GaNi$_2$Si (110) surface in No. 123, 5.9-Å-thick slab / r²SCAN / mean density of states in a window of roughly ±0.2 eV centred on E$_F$: 0.432 states/eV per atom
Sn$_3$Au$_3$K (100) surface in No. 59, 7.0-Å-thick slab / vdW-DF-C09 (remark: doubtful: the k-mesh, or the interpolation on it, may be too coarse) / mean density of states in a window of roughly ±0.2 eV centred on E$_F$: 0.346 states/eV per atom
Zn$_3$PtCa (110) surface in No. 63, 5.1-Å-thick slab / HSE (remark: doubtful) / mean density of states in a window of roughly ±0.2 eV centred on E$_F$: 0.344 states/eV per atom
Ni in Fm-3m, (110) surface, 4.9 Å film / GGA-PBEsol / mean density of states in a window of roughly ±0.2 eV centred on E$_F$: 2.100 states/eV per atom / spin polarisation in the vicinity of the Fermi level: -84.28 % / highest spin magnetic moment among all atomic sites: 0.725 μ_B
FeNb$_8$ in No. 69 / GGA-PBEsol / mean density of states in a window of roughly ±0.2 eV centred on E$_F$: 0.982 states/eV per atom
V$_3$PN in No. 63 / HISS / mean density of states in a window of roughly ±0.2 eV centred on E$_F$: 0.337 states/eV per atom
FeB$_2$, slab cut parallel to the (10$\bar{1}$0) plane, thickness: approx. 10 Å / r2SCAN+SOC / mean density of states in a window of roughly ±0.2 eV centred on E$_F$: 0.273 states/eV per atom / highest spin magnetic moment among all atomic sites: 1.967 μ_B / maximum absolute m$_{orb}$ over all atomic sites: 0.033 μ_B
CaPdAuGa2 in P4/nmm / GGA-PBEsol / mean density of states in a window of roughly ±0.2 eV centred on E$_F$: 0.454 states/eV per atom
Ru$_2$BaGe$_2$ (100) surface in No. 70, 6.3-Å-thick slab / r²SCAN / mean density of states in a window of roughly ±0.2 eV centred on E$_F$: 0.689 states/eV per atom
Ir$_5$Ru (100) surface in No. 65, 7.6-Å-thick slab / GGA-PBEsol / mean density of states in a window of roughly ±0.2 eV centred on E$_F$: 1.372 states/eV per atom
NiRu$_4$ in No. 71 / v2-sregTM / mean density of states in a window of roughly ±0.2 eV centred on E$_F$: 0.954 states/eV per atom
NiGe$_2$ (111) surface in No. 225, 13.1-Å-thick slab / GAM / mean density of states in a window of roughly ±0.2 eV centred on E$_F$: 0.433 states/eV per atom